Task: estimate the MACE-MPA-0 (machine-learned potential) result for Pt$_{5}$ScAs (space group P4/mmm) (on the lattice of ScPt5P).
Answer: C$_{44}$ 84.62 GPa, Voigt-Reuss-Hill Poisson ratio ν$_{VRH}$ 0.361, isotropic aggregate V$_{P}$ 4.763 km s⁻¹, transverse acoustic velocity v$_{T}$ in polycrystalline form 2.222 km s⁻¹ and θ$_{D}$^el 297.0 K

Task: estimate the SevenNet-l3i5 (machine-learned potential) result for IrNi8 (space group I4/mmm).
Answer: C$_{44}$ 122.4 GPa, Voigt-Reuss-Hill Poisson ratio ν$_{VRH}$ 0.337, isotropic aggregate V$_{P}$ 5.715 km s⁻¹, transverse acoustic velocity v$_{T}$ in polycrystalline form 2.836 km s⁻¹ and θ$_{D}$^el 423.1 K

Q: What does PET-MAD-S 1.6 (machine-learned potential) give for Zn$_{3}$HgS$_{3}$Te (space group R3m)?
A: The C$_{44}$ is 19.46 GPa, the Voigt-Reuss-Hill Poisson ratio ν$_{VRH}$ is 0.334, the isotropic aggregate V$_{P}$ is 4.011 km s⁻¹, the transverse acoustic velocity v$_{T}$ in polycrystalline form is 2.001 km s⁻¹ and the θ$_{D}$^el is 235.1 K.

Q: What does PET-OMat-S (machine-learned potential) give for Ga$_{5}$SiTe$_{4}$ (space group I4/m)?
A: The C$_{44}$ is 21.67 GPa, the Voigt-Reuss-Hill Poisson ratio ν$_{VRH}$ is 0.231, the isotropic aggregate V$_{P}$ is 2.878 km s⁻¹, the transverse acoustic velocity v$_{T}$ in polycrystalline form is 1.702 km s⁻¹ and the θ$_{D}$^el is 186.4 K.

Q: What does MACE-MPA-0 (machine-learned potential) give for Pd$_{2}$RuSi$_{4}$ (space group R$\bar{3}$m)?
A: The C$_{44}$ is 69.79 GPa and the Voigt-Reuss-Hill Poisson ratio ν$_{VRH}$ is 0.431.

Q: What does MACE-MPA-0 (machine-learned potential) give for ZnPt$_{4}$Sc$_{5}$ (space group P4/mmm)?
A: The C$_{44}$ is 55.63 GPa, the Voigt-Reuss-Hill Poisson ratio ν$_{VRH}$ is 0.337, the isotropic aggregate V$_{P}$ is 4.174 km s⁻¹, the transverse acoustic velocity v$_{T}$ in polycrystalline form is 2.070 km s⁻¹ and the θ$_{D}$^el is 263.9 K.

Q: What does MACE-MPA-0 (machine-learned potential) give for PtMoNb$_{2}$ (space group P4/mmm)?
A: The C$_{44}$ is 56.85 GPa, the Voigt-Reuss-Hill Poisson ratio ν$_{VRH}$ is 0.367, the isotropic aggregate V$_{P}$ is 4.994 km s⁻¹, the transverse acoustic velocity v$_{T}$ in polycrystalline form is 2.287 km s⁻¹ and the θ$_{D}$^el is 299.9 K.

Q: What does PET-MAD-S 1.6+D3(BJ) (machine-learned potential) give for SnCs$_{2}$Br$_{4}$I$_{2}$ (space group I4/mmm)?
A: The C$_{44}$ is 11.07 GPa, the Voigt-Reuss-Hill Poisson ratio ν$_{VRH}$ is 0.297, the isotropic aggregate V$_{P}$ is 2.230 km s⁻¹, the transverse acoustic velocity v$_{T}$ in polycrystalline form is 1.199 km s⁻¹ and the θ$_{D}$^el is 118.7 K.

Q: What does PET-OMAD-S (machine-learned potential) give for RuCu5Al (space group R3m)?
A: The C$_{44}$ is 55.83 GPa, the Voigt-Reuss-Hill Poisson ratio ν$_{VRH}$ is 0.342, the isotropic aggregate V$_{P}$ is 5.244 km s⁻¹, the transverse acoustic velocity v$_{T}$ in polycrystalline form is 2.567 km s⁻¹ and the θ$_{D}$^el is 372.7 K.

Task: estimate the MACE-MPA-0+D3(BJ) (machine-learned potential) result for LaSiTe$_{3}$ (space group P$\bar{3}$1m).
Answer: C$_{44}$ 7.60 GPa and Voigt-Reuss-Hill Poisson ratio ν$_{VRH}$ 0.283

Experimentally, Ar (Fm-3m) has a C44 of 1.17 GPa (fcc, single crystal, 82 K, Brillouin scattering) and a Poisson's ratio of 0.27 (solid, 60 K, sonic).
Task: estimate the HSE06+D3 result for face-centered cubic argon.
Answer: C$_{44}$ 1.53 GPa and Voigt-Reuss-Hill Poisson ratio ν$_{VRH}$ 0.117

Q: What does PET-OMat-S (machine-learned potential) give for CuPt$_{2}$NiSc$_{4}$ (space group R$\bar{3}$m)?
A: The C$_{44}$ is 35.04 GPa, the Voigt-Reuss-Hill Poisson ratio ν$_{VRH}$ is 0.344, the isotropic aggregate V$_{P}$ is 4.513 km s⁻¹, the transverse acoustic velocity v$_{T}$ in polycrystalline form is 2.201 km s⁻¹ and the θ$_{D}$^el is 284.7 K.

Task: estimate the PET-OMat-S (machine-learned potential) result for ordered Mg$_{1.5}$Hg$_{0.5}$Au (space group P4/mmm) (on the lattice of Mg3IrAu2).
Answer: C$_{44}$ 64.13 GPa, Voigt-Reuss-Hill Poisson ratio ν$_{VRH}$ 0.359, isotropic aggregate V$_{P}$ 3.873 km s⁻¹, transverse acoustic velocity v$_{T}$ in polycrystalline form 1.818 km s⁻¹ and θ$_{D}$^el 237.0 K

Task: estimate the PET-OMat-S (machine-learned potential) result for Co5AgCu (space group I4mm).
Answer: C$_{44}$ 94.14 GPa, Voigt-Reuss-Hill Poisson ratio ν$_{VRH}$ 0.320, isotropic aggregate V$_{P}$ 5.120 km s⁻¹, transverse acoustic velocity v$_{T}$ in polycrystalline form 2.636 km s⁻¹ and θ$_{D}$^el 383.5 K

Task: estimate the HSE06 result for Pd$_{2}$HfLi (space group Fm$\bar{3}$m) (on the lattice of MgHfPd2).
Answer: C$_{44}$ 23.49 GPa, Voigt-Reuss-Hill Poisson ratio ν$_{VRH}$ 0.415, isotropic aggregate V$_{P}$ 3.436 km s⁻¹, transverse acoustic velocity v$_{T}$ in polycrystalline form 1.312 km s⁻¹ and θ$_{D}$^el 172.0 K

Q: What does PET-OMat-S (machine-learned potential) give for Au$_{2}$Ni$_{5}$FeN$_{2}$ (space group I4/mmm)?
A: The C$_{44}$ is 59.97 GPa, the Voigt-Reuss-Hill Poisson ratio ν$_{VRH}$ is 0.350, the isotropic aggregate V$_{P}$ is 4.924 km s⁻¹, the transverse acoustic velocity v$_{T}$ in polycrystalline form is 2.362 km s⁻¹ and the θ$_{D}$^el is 351.8 K.

Task: estimate the PET-OMAD-S (machine-learned potential) result for SnPb$_{3}$Cd$_{2}$S$_{6}$ (space group P3m1).
Answer: C$_{44}$ 37.11 GPa, Voigt-Reuss-Hill Poisson ratio ν$_{VRH}$ 0.319, isotropic aggregate V$_{P}$ 3.712 km s⁻¹, transverse acoustic velocity v$_{T}$ in polycrystalline form 1.914 km s⁻¹ and θ$_{D}$^el 223.6 K

Q: What does PET-OMat-S (machine-learned potential) give for Ag$_{4}$Pd$_{5}$ (space group I4/mmm)?
A: The C$_{44}$ is 64.27 GPa, the Voigt-Reuss-Hill Poisson ratio ν$_{VRH}$ is 0.352, the isotropic aggregate V$_{P}$ is 4.112 km s⁻¹, the transverse acoustic velocity v$_{T}$ in polycrystalline form is 1.963 km s⁻¹ and the θ$_{D}$^el is 259.2 K.

Q: What does PET-OMat-S (machine-learned potential) give for Bi$_{2}$Li$_{4}$Ba (space group R$\bar{3}$m)?
A: The C$_{44}$ is 15.30 GPa, the Voigt-Reuss-Hill Poisson ratio ν$_{VRH}$ is 0.184, the isotropic aggregate V$_{P}$ is 3.126 km s⁻¹, the transverse acoustic velocity v$_{T}$ in polycrystalline form is 1.944 km s⁻¹ and the θ$_{D}$^el is 214.2 K.

Q: What does MACE-MPA-0 (machine-learned potential) give for AlNbTi$_{2}$ (space group P4/mmm)?
A: The C$_{44}$ is 75.91 GPa, the Voigt-Reuss-Hill Poisson ratio ν$_{VRH}$ is 0.331, the isotropic aggregate V$_{P}$ is 5.960 km s⁻¹, the transverse acoustic velocity v$_{T}$ in polycrystalline form is 2.997 km s⁻¹ and the θ$_{D}$^el is 387.4 K.

Q: What does LDA give for B2 CuPd?
A: The C$_{44}$ is 107.1 GPa and the Voigt-Reuss-Hill Poisson ratio ν$_{VRH}$ is 0.375.

Q: What does MACE-MPA-0 (machine-learned potential) give for CsHgAs3O6 (space group R3)?
A: The C$_{44}$ is 4.84 GPa, the Voigt-Reuss-Hill Poisson ratio ν$_{VRH}$ is 0.414, the isotropic aggregate V$_{P}$ is 2.522 km s⁻¹, the transverse acoustic velocity v$_{T}$ in polycrystalline form is 0.965 km s⁻¹ and the θ$_{D}$^el is 117.2 K.

Q: What does MACE-MPA-0 (machine-learned potential) give for Co$_{5}$Sc$_{4}$Mg (space group P4/mmm)?
A: The C$_{44}$ is 46.16 GPa, the Voigt-Reuss-Hill Poisson ratio ν$_{VRH}$ is 0.296, the isotropic aggregate V$_{P}$ is 5.730 km s⁻¹, the transverse acoustic velocity v$_{T}$ in polycrystalline form is 3.086 km s⁻¹ and the θ$_{D}$^el is 415.7 K.

Q: What does PBEsol give for V$_{2}$ErTl$_{3}$O$_{8}$ (space group P$\bar{3}$m1)?
A: The C$_{44}$ is 12.17 GPa, the maximum atom-resolved spin moment is 2.884 μ_B, the Voigt-Reuss-Hill Poisson ratio ν$_{VRH}$ is 0.327, the isotropic aggregate V$_{P}$ is 3.349 km s⁻¹, the transverse acoustic velocity v$_{T}$ in polycrystalline form is 1.700 km s⁻¹ and the θ$_{D}$^el is 222.9 K.

Q: What does SevenNet-l3i5 (machine-learned potential) give for TlNa$_{2}$AsO$_{4}$ (space group I$\bar{4}$2m)?
A: The C$_{44}$ is 17.37 GPa, the Voigt-Reuss-Hill Poisson ratio ν$_{VRH}$ is 0.340, the isotropic aggregate V$_{P}$ is 3.541 km s⁻¹, the transverse acoustic velocity v$_{T}$ in polycrystalline form is 1.744 km s⁻¹ and the θ$_{D}$^el is 229.1 K.

Q: What does SevenNet-0 (machine-learned potential) give for Ca2MnRh3 (space group R-3m)?
A: The C$_{44}$ is 17.04 GPa, the Voigt-Reuss-Hill Poisson ratio ν$_{VRH}$ is 0.392, the isotropic aggregate V$_{P}$ is 4.265 km s⁻¹, the transverse acoustic velocity v$_{T}$ in polycrystalline form is 1.796 km s⁻¹ and the θ$_{D}$^el is 229.2 K.

Q: What does MACE-MPA-0+D3(BJ) (machine-learned potential) give for Ba$_{3}$SiN$_{3}$ (space group R$\bar{3}$)?
A: The C$_{44}$ is 22.77 GPa, the Voigt-Reuss-Hill Poisson ratio ν$_{VRH}$ is 0.298, the isotropic aggregate V$_{P}$ is 4.046 km s⁻¹, the transverse acoustic velocity v$_{T}$ in polycrystalline form is 2.172 km s⁻¹ and the θ$_{D}$^el is 259.0 K.

Q: What does EAM (force field) give for Ni$_{13}$Ti$_{3}$ (space group P$\bar{6}$m2)?
A: The C$_{44}$ is 48.46 GPa, the Voigt-Reuss-Hill Poisson ratio ν$_{VRH}$ is 0.320, the isotropic aggregate V$_{P}$ is 5.387 km s⁻¹, the transverse acoustic velocity v$_{T}$ in polycrystalline form is 2.773 km s⁻¹ and the θ$_{D}$^el is 404.9 K.

Q: What does HSE06 give for NbFeIr2 (space group P4/mmm) (remark: doubtful)?
A: The C$_{44}$ is 149.9 GPa, the Voigt-Reuss-Hill Poisson ratio ν$_{VRH}$ is 0.296, the isotropic aggregate V$_{P}$ is 5.335 km s⁻¹, the transverse acoustic velocity v$_{T}$ in polycrystalline form is 2.871 km s⁻¹ and the θ$_{D}$^el is 390.8 K.

Q: What does PET-OMat-S (machine-learned potential) give for Pt$_{5}$Ta$_{4}$ (space group I4/mmm)?
A: The C$_{44}$ is 113.6 GPa, the Voigt-Reuss-Hill Poisson ratio ν$_{VRH}$ is 0.353, the isotropic aggregate V$_{P}$ is 4.166 km s⁻¹, the transverse acoustic velocity v$_{T}$ in polycrystalline form is 1.984 km s⁻¹ and the θ$_{D}$^el is 260.7 K.

Task: estimate the PET-OMAD-S (machine-learned potential) result for GaTi$_{6}$Si (space group P$\bar{6}$m2).
Answer: C$_{44}$ 71.86 GPa, Voigt-Reuss-Hill Poisson ratio ν$_{VRH}$ 0.310, isotropic aggregate V$_{P}$ 5.976 km s⁻¹, transverse acoustic velocity v$_{T}$ in polycrystalline form 3.134 km s⁻¹ and θ$_{D}$^el 419.4 K

Q: What does PET-OMAD-S (machine-learned potential) give for CdGaBiTe (space group R3m)?
A: The C$_{44}$ is 14.30 GPa, the Voigt-Reuss-Hill Poisson ratio ν$_{VRH}$ is 0.321, the isotropic aggregate V$_{P}$ is 3.077 km s⁻¹, the transverse acoustic velocity v$_{T}$ in polycrystalline form is 1.580 km s⁻¹ and the θ$_{D}$^el is 164.5 K.